According to DD-PBE0, O interstitial in amorphous In-Ga-Zn-O (In:Ga:Zn = 2:3:1) (at a site where it rests at charge 0 as a peroxide ion, with O bonded to Ga at 1.94 Å, In at 2.25 Å, Ga at 2.29 Å, and O bonded to In at 2.21 Å, In at 2.35 Å) (remark: a learned potential made the glass; not checked against measurements, and a related check on crystals missed; a single hole may be bound too weakly; one site in one model; a lower form of another sort isn't counted) has an acceptor level (0/1-) below Ec of 0.90 eV, a double acceptor level (1-/2-) below Ec of 2.05 eV, an acceptor level (0/1-) above Ev of 2.62 eV and a double acceptor level (1-/2-) above Ev of 1.47 eV. According to HSE06 on r2SCAN geometries, an O atom (bonded to 1 In, 2 Ga and 1 Zn; 3.51 Å from the defect) at interstitial H (charge +1; as a hydroxyl; nearest metals Zn at 2.4 Å, Zn at 2.5 Å, Zn at 2.6 Å, Ga at 2.6 Å and In at 2.6 Å) in a-InGaZnO₄ (cooling rate 270 K/ps) (remark: such values missed their lab check; a learned potential made the glass) has a ¹⁷O quadrupolar coupling constant C_Q of 2.02 MHz. According to HSE06, N on C's site next to interstitial H in 4H-SiC in P63mc (4H polytype, charge +1, spin 1/2, on the quasi-cubic site of C, about Cs symmetry, nucleus: Si with 4 C at 1.87 to 1.89 Å, 2.46 Å from the atom with the most spin) (remark: this charge is never the stable one) has a net unpaired spin inside the atomic Voronoi polyhedron of 0.006 electrons, an atomic s spin population ρs (PAW sphere) of 0.003 electrons, a p-projected spin magnetization within the atom's PAW sphere of 0.003 electrons and a d-projected spin magnetization within the atom's PAW sphere of -0.001 electrons. According to r2SCAN+rVV10, the reaction NH2* + H2O2 → OOH* + NH3 (surface group's replacement) on amorphous Si2N2O with 1.7 NH2, 3.4 OH and 3.4 NH per nm² (1.18 nm² cell) (remark: not checked against measurements; one patch of a glass that a learned potential made) has an E_ads before reaction (negative = bound) of -0.79 eV and a reaction energy at the most stable site found, from separated reactants to separated products of -0.61 eV. At the r2SCAN ΔSCF on r2SCAN+rVV10 geometries level, a C atom (in C10H14IrO4; bonded to O and 2 C; one of 4 alike) of the adsorbed product of the step N-H* + Ir(acac)3 → N-Ir(acac)2* + Hacac on (0001) surface of β-Si₃N₄ with NH₂ and NH coverages of 6.0 and 6.0 nm⁻² (coverage 0.67 per nm²) (remark: not checked against measurements; the product may have lower forms; less sure, as electrons probably drifted into a level that the hole pulls down) shows a core-level C 1s binding-energy shift (relative to C bonded to O and 2 C in gaseous Ir(acac)3) of -0.90 eV and a final-state (screening) part of the C 1s shift (relative to C bonded to O and 2 C in gaseous Ir(acac)3) of -0.97 eV. According to ωB97X-D3(BJ), gaseous SnMe(OMe)2⁻ (singlet, anion of: dimethoxo(methyl)tin) has a Hirshfeld charge q(Sn) of 0.15 e, a q_Hirshfeld(CH₃) of -0.29 e and a partial charge on each coordinated methoxy group in the Hirshfeld scheme of -0.43 e. At the HSE06 level, the Σ15 (5-12)[11-2] symmetric tilt grain boundary in diamond-cubic Si (remark: not checked against measurements; may depend on the cell's size) shows a work of separation, W_sep of 2.34 J/m^2. According to CCSD(T)//ωB97X-D3(BJ), the gas-phase dissociative ionization e⁻ + SiH3(dmp) → SiH3⁺ + dmp + 2 e⁻ (dmp: 3-dimethylaminopropyl) (remark: not checked against measurements) has a thermodynamic threshold energy at 0 K of 11.75 eV. At the scalar-relativistic MP2 level, an isolated pair of neutral V and Ni atoms (lowest electronic state found, head-on collision, by centre-of-mass energy) (remark: not checked against measurements; far from CCSD(T), as second order isn't enough) shows a closest-approach distance at 1 eV of 1.473 Å, a closest-approach distance at 3 eV of 1.381 Å, a closest-approach distance at 10 eV of 1.257 Å and a closest-approach distance at 30 eV of 1.111 Å. According to RPBE//rev-vdW-DF2, the reaction HI* → H* + I* on Al-terminated θ-CuAl2(001) precovered with 13.7 O per nm² (1.46 nm² cell) (remark: the layer has a lower arrangement that the search missed; the barrier may be far too high, as the path may not begin at the reactant's lowest pose; the saddle has no imaginary mode on a rigid slab; the surface itself rearranges; counts from the reactant's rearranged layer; the top may be too high, as its layer is in a higher form than the reactant's; may include a further rebuilding of the surface; the saddle is mainly another motion than the bond's breaking; it binds differently on the clean surface) has a transition-state destabilization relative to the clean surface, both energies referenced to the gas (positive = less stable) of 1.85 eV. According to HISS, self-trapped holes (a peroxide at charge +2) in amorphous In-Ga-Zn oxide (In:Ga:Zn = 10:1:1) (on atoms within a few Å of an O site at the top of the valence band, originally bonded to Ga at 1.89 Å, In at 2.10 Å, In at 2.25 Å, In at 2.38 Å) (remark: a learned potential made the glass; not checked against measurements, and a related check on crystals missed; a single hole may be bound too weakly; one site in one model) has a donor level (1+/0) below Ec of 2.14 eV and a donor level (1+/0) above Ev of 0.91 eV. According to r2SCAN+rVV10, the band of the N-C stretch of CH2 bonded to C and N (mixed with the N-C stretch of CH3 bonded to N; skeletal bend at Hf bonded to five N; 2 modes per cell) at the reacting site after the step N-H* + Hf(NEtMe)4 → N-Hf(NEtMe)3* + HNEtMe on NH₂-functionalized (101) face of α-cristobalite SiO₂ (4.9 groups/nm²) (1.6 nm² cell) (remark: not checked against measurements; one of several forms of this termination; the product may have lower forms) has an infrared band strength per cell for out-of-plane polarisation of 40 km/mol.